Calculated properties

With HISS, we obtain for the Zn(Si)–C(i) pair in diamond cubic Si [Fd-3m] (net spin 0 μB at charge 0 and 1 μB at charge -1, in a metastable form at charge 0) (remark: the same atoms are lower as another defect; such values missed their lab check) a PL FWHM (0 K, electron capture, initial charge 0) of 0.12 eV and a FWHM at 0 K of the luminescence from hole capture by a centre of charge -1 of 0.11 eV.